Calculated properties

compound  space group  case  theory  remark  result
NbRuCo2  P4/mmm  -  r2SCAN meta-GGA  without LO-TO splitting  maximum zone-center phonon frequency (no LO-TO splitting) 236 cm⁻¹
RbAg3Te2  P-3m1  -0.8% (0001) biaxial strain  r2SCAN meta-GGA  -  softest optical mode frequency at q = 0 (negative if unstable) 31.35 cm⁻¹; mean clamped-ion dielectric constant 5.146; long-wavelength index of refraction (isotropic average) 2.269; birefringence Δn (n_e − n_o) -0.145
VRuCoSi3  R3m  +2% biaxial strain in the (0001) plane, other dimensions held  DFT (PBEsol)  without LO-TO splitting  maximum zone-center phonon frequency (no LO-TO splitting) 333 cm⁻¹
Sc2ZrPd3  P4/mmm  -  MACE-MPA-0 (machine-learned potential)  -  softest optical mode frequency at q = 0 (negative if unstable) 61.90 cm⁻¹